1. rhombohedral CaIn2PbBr6 in R3, neutral indium vacancy defect (v_{In}) (site 2 of 2), supercell size: 30 atoms, reference: pure elements: hybrid DFT (HSE06) (remark: doubtful: it includes the strain energy of another functional's geometry) defect formation energy 1.29 eV
2. TaW3Mo3N7 in Cm, neutral W vacancy (site 2 of 3), 42-atom cell, from the pure elements: DFT (PBEsol) defect formation energy -1.23 eV
3. tetragonal Ti3NbPt12 in P4/mmm, neutral interstitial helium (He_{i}), supercell size: 32 atoms, reference: pure elements: r2SCAN+SOC (remark: doubtful: it includes the strain energy of another functional's geometry) defect formation energy 4.17 eV
4. tetragonal Sr2ScPt4Zn3 in P-4m2, neutral scandium vacancy defect (v_{Sc}), supercell size: 40 atoms, reference: pure elements: hybrid DFT (HSE06) (remark: doubtful: it includes the strain energy of another functional's geometry) defect formation energy 2.47 eV